Simulation summary

According to r²SCAN, an O atom (bonded to 2 In and 1 Zn; 2.90 Å from the defect) at an O vacancy holding two H (charge +2; as one H on metal and a hydroxyl; the missing O was bonded to 1 In, 1 Ga and 2 Zn; nearest metals Ga at 1.8 Å, Zn at 2.1 Å, In at 2.5 Å, Zn at 2.9 Å and Zn at 3.5 Å) in a-InGaZnO (In:Ga:Zn = 4:2:3) (remark: not checked against measurements; a learned potential made the glass; without the cell's charged background, about 0.2 eV higher per unit of positive charge; with the core hole its sign may differ) has an O 1s BE shift (initial state only) vs. mean O BE of the defect-free film of -0.12 eV and an initial-state oxygen 1s core-electron binding energy minus that of the same atom without the defect of 0.23 eV.
At the r²SCAN level, an O atom (bonded to 1 In, 2 Ga and 1 Zn; 2.77 Å from the defect) at an O vacancy holding one H (charge +1; as H on metal; the missing O was bonded to 1 Ga and 2 Zn; nearest metals Ga at 1.9 Å, Zn at 2.0 Å, Zn at 2.3 Å, In at 3.0 Å and Ga at 3.4 Å) in a-InGaZnO (In:Ga:Zn = 5:1:3) (remark: not checked against measurements; a learned potential made the glass; without the cell's charged background, about 0.2 eV higher per unit of positive charge; with the core hole its sign may differ) shows an O 1s BE shift (initial state only) vs. mean O BE of the defect-free film of 1.20 eV and an initial-state oxygen 1s core-electron binding energy minus that of the same atom without the defect of 0.12 eV.
At the r²SCAN level, an O atom (bonded to 1 In and 2 Ga; to 2 In and 2 Ga without the defect; 3.62 Å from the defect) at interstitial H (charge +1; as a hydroxyl; nearest metals In at 2.5 Å, In at 2.7 Å, In at 2.7 Å, In at 2.9 Å and Ga at 2.9 Å) in amorphous In-Ga-Zn oxide (In:Ga:Zn = 3:2:1) (remark: not checked against measurements; a learned potential made the glass; without the cell's charged background, about 0.2 eV higher per unit of positive charge; with the core hole its sign may differ) shows an O 1s BE shift (initial state only) vs. mean O BE of the defect-free film of 0.58 eV and an initial-state oxygen 1s core-electron binding energy minus that of the same atom without the defect of 0.15 eV.
According to r²SCAN, an O atom (bonded to 2 Ga and 1 Zn; 3.65 Å from the defect) at interstitial H (charge +1; as a hydroxyl; nearest metals Zn at 2.5 Å, In at 2.5 Å, Ga at 2.5 Å, Zn at 2.6 Å and In at 2.7 Å) in a-InGaZnO (In:Ga:Zn = 1:3:2) (remark: not checked against measurements; a learned potential made the glass; without the cell's charged background, about 0.2 eV higher per unit of positive charge; with the core hole its sign may differ) has an O 1s BE shift (initial state only) vs. mean O BE of the defect-free film of 0.60 eV and an initial-state oxygen 1s core-electron binding energy minus that of the same atom without the defect of -0.05 eV.
According to r²SCAN, an O atom (bonded to 1 In and 3 Zn; 2.84 Å from the defect) at an O vacancy (charge 0; the missing O was bonded to 1 In and 3 Zn; nearest metals In at 1.5 Å, Zn at 1.8 Å, Zn at 1.9 Å, Zn at 2.6 Å and Zn at 3.0 Å) in a-InGaZnO (In:Ga:Zn = 5:1:6) (remark: not checked against measurements; a learned potential made the glass; with the core hole its sign may differ) has an O 1s BE shift (initial state only) vs. mean O BE of the defect-free film of 0.03 eV and an initial-state oxygen 1s core-electron binding energy minus that of the same atom without the defect of 0.12 eV.
At the r²SCAN level, an O atom (of a hydroxyl; neighbours Ga at 2.06 Å (which has 5 O), Zn at 2.07 Å (4 O), In at 2.36 Å (5 O); H at 0.976 Å; 0.98 Å from the defect) at an O vacancy holding two H (charge +2; as one H on metal and a hydroxyl; the missing O was bonded to 1 In, 1 Ga and 1 Zn; nearest metals Ga at 2.1 Å, Zn at 2.5 Å, In at 2.7 Å, Zn at 3.3 Å and Ga at 3.5 Å) in amorphous In-Ga-Zn oxide (In:Ga:Zn = 1:3:6) (remark: not checked against measurements; a learned potential made the glass; without the cell's charged background, about 0.2 eV higher per unit of positive charge; with the core hole its sign may differ) shows an O 1s BE shift (initial state only) vs. mean O BE of the defect-free film of 0.84 eV and an initial-state oxygen 1s core-electron binding energy minus that of the same atom without the defect of 1.51 eV.
At the r²SCAN level, an O atom (bonded to 4 In; 3.63 Å from the defect) at an O vacancy holding one H (charge +1; as H on metal; the missing O was bonded to 1 In and 2 Ga; nearest metals Ga at 1.8 Å, In at 2.0 Å, Ga at 2.7 Å, Zn at 3.2 Å and In at 3.3 Å) in a-InGaZnO (In:Ga:Zn = 2:1:1) (remark: not checked against measurements; a learned potential made the glass; without the cell's charged background, about 0.2 eV higher per unit of positive charge; with the core hole its sign may differ) shows an O 1s BE shift (initial state only) vs. mean O BE of the defect-free film of 0.11 eV and an initial-state oxygen 1s core-electron binding energy minus that of the same atom without the defect of 0.04 eV.
At the r²SCAN level, an O atom (bonded to 1 Ga and 2 Zn; 2.48 Å from the defect) at interstitial H (charge -1; as H on metal; nearest metals Ga at 1.7 Å, In at 1.9 Å, Zn at 2.7 Å, In at 3.1 Å and Zn at 3.2 Å) in a-InGaZnO (In:Ga:Zn = 1:1:2) (remark: not checked against measurements; a learned potential made the glass; usually not the lowest form at this charge; without the cell's charged background, about 0.2 eV higher per unit of positive charge; with the core hole its sign may differ) shows an O 1s BE shift (initial state only) vs. mean O BE of the defect-free film of 0.05 eV and an initial-state oxygen 1s core-electron binding energy minus that of the same atom without the defect of -0.12 eV.
According to r²SCAN, an O atom (bonded to 1 In and 2 Zn; 3.21 Å from the defect) at an O vacancy (charge 0; the missing O was bonded to 3 In; nearest metals In at 1.9 Å, In at 2.0 Å, In at 3.0 Å, Zn at 3.3 Å and In at 3.6 Å) in a-InGaZnO4 at a low density of 4.75 g/cm³ (remark: not checked against measurements; a learned potential made the glass; with the core hole its sign may differ) has an O 1s BE shift (initial state only) vs. mean O BE of the defect-free film of -0.33 eV and an initial-state oxygen 1s core-electron binding energy minus that of the same atom without the defect of -0.10 eV.
According to r²SCAN, an O atom (bonded to 2 In and 1 Zn; 1.47 Å from the defect) at interstitial H (charge +1; as a hydroxyl; nearest metals Zn at 2.2 Å, Zn at 2.3 Å, In at 2.4 Å, Zn at 2.8 Å and In at 2.9 Å) in amorphous oxide of In and Zn in the atomic ratio 1:1 (remark: not checked against measurements; a learned potential made the glass; without the cell's charged background, about 0.2 eV higher per unit of positive charge; with the core hole its sign may differ) has an O 1s BE shift (initial state only) vs. mean O BE of the defect-free film of -0.24 eV and an initial-state oxygen 1s core-electron binding energy minus that of the same atom without the defect of 0.54 eV.
At the r²SCAN level, an O atom (bonded to 4 In; 3.25 Å from the defect) at an O vacancy holding one H (charge +1; as H on metal; the missing O was bonded to 3 In and 1 Zn; nearest metals Zn at 1.9 Å, In at 2.1 Å, In at 2.2 Å, In at 2.4 Å and In at 3.6 Å) in amorphous In-Ga-Zn oxide (In:Ga:Zn = 4:1:1) (remark: not checked against measurements; a learned potential made the glass; without the cell's charged background, about 0.2 eV higher per unit of positive charge; with the core hole its sign may differ) shows an O 1s BE shift (initial state only) vs. mean O BE of the defect-free film of 0.51 eV and an initial-state oxygen 1s core-electron binding energy minus that of the same atom without the defect of 0.07 eV.
According to r²SCAN, an O atom (bonded to 2 Ga and 1 Zn; 3.33 Å from the defect) at an O vacancy (charge +2; the missing O was bonded to 2 In and 1 Ga; nearest metals Ga at 1.9 Å, In at 2.2 Å, In at 2.2 Å, In at 3.4 Å and In at 3.8 Å) in a-InGaZnO (In:Ga:Zn = 3:1:1) (remark: not checked against measurements; a learned potential made the glass; includes a lasting rearrangement of the glass; without the cell's charged background, about 0.2 eV higher per unit of positive charge; with the core hole its sign may differ) has an O 1s BE shift (initial state only) vs. mean O BE of the defect-free film of 0.32 eV and an initial-state oxygen 1s core-electron binding energy minus that of the same atom without the defect of -0.42 eV.
According to r²SCAN, an O atom (bonded to 4 In; 3.65 Å from the defect) at an O vacancy (charge +2; the missing O was bonded to 3 In; nearest metals In at 2.0 Å, In at 2.3 Å, In at 2.7 Å, In at 3.2 Å and In at 3.3 Å) in amorphous In-Zn oxide (In:Zn = 5:1) (remark: not checked against measurements; a learned potential made the glass; without the cell's charged background, about 0.2 eV higher per unit of positive charge; with the core hole its sign may differ) has an O 1s BE shift (initial state only) vs. mean O BE of the defect-free film of 0.06 eV and an initial-state oxygen 1s core-electron binding energy minus that of the same atom without the defect of 0.00 eV.
According to r²SCAN, an O atom (bonded to 3 In and 1 Ga; 2.94 Å from the defect) at an O vacancy holding one H (charge -1; as H on metal; the missing O was bonded to 1 In and 2 Ga; nearest metals Ga at 1.9 Å, Ga at 2.0 Å, In at 2.2 Å, In at 3.1 Å and Ga at 3.2 Å) in amorphous In-Ga oxide (In:Ga = 1:1) (remark: not checked against measurements; a learned potential made the glass; it may ionize in a larger cell; metals trap two of the electrons, and in HSE06 such forms are almost never as stable as charge +1; without the cell's charged background, about 0.2 eV higher per unit of positive charge; with the core hole its sign may differ) has an O 1s BE shift (initial state only) vs. mean O BE of the defect-free film of -0.52 eV and an initial-state oxygen 1s core-electron binding energy minus that of the same atom without the defect of -0.19 eV.
According to r²SCAN, an O atom (bonded to 1 In and 3 Ga; 3.16 Å from the defect) at an O vacancy (charge 0; the missing O was bonded to 1 In and 2 Ga; nearest metals Ga at 1.6 Å, Ga at 1.7 Å, In at 2.2 Å, In at 3.3 Å and Ga at 3.5 Å) in amorphous oxide of In and Ga in the atomic ratio 1:2 (remark: not checked against measurements; a learned potential made the glass; with the core hole its sign may differ) has an O 1s BE shift (initial state only) vs. mean O BE of the defect-free film of 0.15 eV and an initial-state oxygen 1s core-electron binding energy minus that of the same atom without the defect of 0.13 eV.
At the r²SCAN level, an O atom (bonded to 3 In; 3.50 Å from the defect) at interstitial H (charge +1; as a hydroxyl; nearest metals In at 2.7 Å, In at 2.7 Å, In at 2.7 Å, In at 2.8 Å and In at 2.9 Å) in glassy In2O3 (remark: not checked against measurements; a learned potential made the glass; without the cell's charged background, about 0.2 eV higher per unit of positive charge; with the core hole its sign may differ) shows an O 1s BE shift (initial state only) vs. mean O BE of the defect-free film of -0.41 eV and an initial-state oxygen 1s core-electron binding energy minus that of the same atom without the defect of 0.31 eV.